First-principles data

Compound; Functional; Remark; Result
P4/nmm LaOBr(001) on R-3m KYS2(0001), fit 2; r2SCAN+rVV10; -; "work per unit area to separate the interface into two free surfaces 0.161 J m-2; d_min (film–substrate) 3.42 Å; interface dipole 0.916 eV"
BN(0001) [P63/mmc] on CuGaSe2(101) [I-42d], fit 2; r2SCAN+rVV10; -; "work per unit area to separate the interface into two free surfaces 0.234 J m-2; d_min (film–substrate) 3.12 Å; interface dipole -0.210 eV"
F-43m CdTe(100) on C2/m Al2O3(100); r2SCAN+rVV10; -; "work per unit area to separate the interface into two free surfaces 0.303 J m-2; d_min (film–substrate) 2.68 Å; interface dipole 0.656 eV"
P63/mmc WSe2(0001) on P-4m2 InGaP2(112) [zincblende (110)]; r2SCAN+rVV10; -; "work per unit area to separate the interface into two free surfaces 0.270 J m-2; d_min (film–substrate) 3.42 Å; interface dipole -0.118 eV"
P63/mmc Al5C3N(0001) on Pnna BiTaO4(010); r2SCAN+rVV10; -; "work per unit area to separate the interface into two free surfaces 0.626 J m-2; d_min (film–substrate) 1.91 Å; interface dipole 0.614 eV"
TaO2(100) [P42/mnm] on Sb2Te(0001) [P-3m1]; r2SCAN+rVV10; -; "work per unit area to separate the interface into two free surfaces 0.242 J m-2; d_min (film–substrate) 3.08 Å; Φ(TaO2) − Φ(Sb2Te) 0.262 eV"
GaN(11-20) [P63mc] on Cu2ZnSnS4(100) [I-4]; r2SCAN+rVV10; -; "work per unit area to separate the interface into two free surfaces 1.03 J m-2; d_min (film–substrate) 1.69 Å; interface dipole -0.450 eV"
ZnGeAs2(101) [I-42d] on SrBi2Ta2O9(110) [Cmc21], fit 3; r2SCAN+rVV10; -; "work per unit area to separate the interface into two free surfaces 1.03 J m-2; d_min (film–substrate) 1.87 Å; interface dipole 1.10 eV"
Ta(110) bonded to TaN-terminated Ta2N(11−21); r2SCAN+rVV10; -; "reversible work per unit area to separate the interface into two free surfaces 4.53 J m-2; W_adh (upper limit 2 × metal surface energy) 4.53 J m-2; wetting angle 54.2 degrees; vertical distance across the interface 2.27 Å"
Au(111) [Fm-3m] on Ba3SiO5(110) [I4/mcm], fit 2; r2SCAN+rVV10; this method failed a lab check: work of separation; work per unit area to separate the interface into two free surfaces 0.972 J m-2
LaAlO3(110) [Pm-3m] on PtO2(010) [Pnnm], fit 2; r2SCAN+rVV10; -; "work per unit area to separate the interface into two free surfaces 2.94 J m-2; d_min (film–substrate) 1.89 Å; interface dipole -2.47 eV"
Ta2Se(001) [P4/nmm] on Sr3SiO5(101) [P4/ncc]; r2SCAN+rVV10; this method failed a lab check: work of separation; work per unit area to separate the interface into two free surfaces 0.524 J m-2
LaCu2(10-11) [P6/mmm] on GaAs(110) [F-43m]; r2SCAN+rVV10; this method failed a lab check: work of separation; work per unit area to separate the interface into two free surfaces 1.79 J m-2
P63/mmc AlTi4N3(0001) on P4/nmm LaCuOSe(101); r2SCAN+rVV10; this method failed a lab check: work of separation; work per unit area to separate the interface into two free surfaces 2.47 J m-2
P21/c Sr2B2O5(001) on F-43m AlSb(110); r2SCAN+rVV10; -; "work per unit area to separate the interface into two free surfaces 0.716 J m-2; d_min (film–substrate) 1.81 Å; interface dipole -2.04 eV"
In(110) [I4/mmm] on MnSb(10-11) [P63/mmc], fit 3; r2SCAN+rVV10; -; "work per unit area to separate the interface into two free surfaces 1.40 J m-2; d_min (film–substrate) 2.78 Å; Φ(In) − Φ(MnSb) 0.652 eV"